[r2SCAN+D3(BJ)] Pd3TeS3Se2 (Cm): minimum optical phonon frequency ω_min at the Γ point (imaginary modes negative) = 83.06 cm-1
[DFT-r2SCAN] Ag2 Ge1 Te4 Zn1 (I4̄2m, #121): minimum optical phonon frequency ω_min at the Γ point (imaginary modes negative) = 33.68 cm-1, lattice thermal conductivity at 300 K, averaged over x, y and z = 1.601 W m⁻¹ K⁻¹, lattice thermal conductivity κ⊥ (normal to c) at 300 K = 1.757 W m⁻¹ K⁻¹, phonon thermal conductivity along the c-axis at 300 K = 1.289 W m⁻¹ K⁻¹, average lattice thermal conductivity of the isotopically pure crystal at 300 K = 1.618 W m⁻¹ K⁻¹
[PET-OMAD-S (machine-learned potential)] Mg1 O4 W1 (Cmcm, #63): minimum optical phonon frequency ω_min at the Γ point (imaginary modes negative) = 80.82 cm-1, lattice thermal conductivity at 300 K, averaged over x, y and z = 6.747 W m⁻¹ K⁻¹, average lattice thermal conductivity of the isotopically pure crystal at 300 K = 6.809 W m⁻¹ K⁻¹
[DFT-r2SCAN] Bi3 Cd3 Ga3 S2 Se1 (Cm, #8): minimum optical phonon frequency ω_min at the Γ point (imaginary modes negative) = 36.70 cm-1
[MACE-MPA-0 (machine-learned potential)] In1 Nb1 Ta2 (P4/mmm, #123): minimum optical phonon frequency ω_min at the Γ point (imaginary modes negative) = 81.64 cm-1
[PET-MAD-S 1.6 (machine-learned potential)] Bi2 Nb1 Ta1 (Pmm2, #25): minimum optical phonon frequency ω_min at the Γ point (imaginary modes negative) = 41.85 cm-1
[DFT-PBEsol] Al3 Mn1 Rh2 (P4/mmm, #123): minimum optical phonon frequency ω_min at the Γ point (imaginary modes negative) = 124.0 cm-1
[DFT-PBEsol] N3 Ta1 Ti1 V1 (P3, #143): minimum optical phonon frequency ω_min at the Γ point (imaginary modes negative) = 154.4 cm-1, ab-plane electron-phonon resistivity at 300 K = 31.65 μΩ cm, ρph(300 K) along c = 21.95 μΩ cm, total EPC strength λ = 0.284, electron MFP at 300 K = 8.903 nm
[DFT-PBEsol] Ga1 Ni4 Sc1 (F4̄3m, #216): minimum optical phonon frequency ω_min at the Γ point (imaginary modes negative) = 64.42 cm-1, total EPC strength λ = 0.478, electron MFP at 300 K = 2.608 nm
[DFT-r2SCAN] cubic ZnS, +1.6% biaxial strain in the (110) plane, other dimensions held: minimum optical phonon frequency ω_min at the Γ point (imaginary modes negative) = 254.9 cm-1
[rev-vdW-DF2] 3R-MoSe₂, +1.5% uniaxial strain along [11-20], other dimensions held: minimum optical phonon frequency ω_min at the Γ point (imaginary modes negative) = 163.4 cm-1
[CHGNet 0.3.0 (machine-learned potential)] Ag1 Br4 Co1 Cu1 (I4̄, #82), +3% uniaxial strain along [110]: minimum optical phonon frequency ω_min at the Γ point (imaginary modes negative) = 26.26 cm-1
[DFT-PBEsol] TaMoPtNi (Pmmm): minimum optical phonon frequency ω_min at the Γ point (imaginary modes negative) = 125.1 cm-1, total EPC strength λ = 0.359, electron MFP at 300 K = 7.640 nm
[DFT-PBEsol] As1 Ga2 Sb1 (P3m1, #156), -1.2% uniaxial strain along [11-20]: minimum optical phonon frequency ω_min at the Γ point (imaginary modes negative) = 35.95 cm-1
[CHGNet 0.3.0 (machine-learned potential)] Pt2AuMg3 (P4/mmm), at 3 GPa (remark: doubtful: it relaxed to a cell whose proportions differ from the given one's by over 8%): minimum optical phonon frequency ω_min at the Γ point (imaginary modes negative) = 40.22 cm-1
[DFT-PBEsol] In2 N4 Sc1 Y1 (P4̄2m, #111): minimum optical phonon frequency ω_min at the Γ point (imaginary modes negative) = 112.5 cm-1